Calculated properties

- Cu2MnGa (space group Fm-3m), spins parallel: PBEsol lattice constant a 5.849 Å, calculated density 8.358 g/cm3, average nearest-neighbor distance 2.533 Å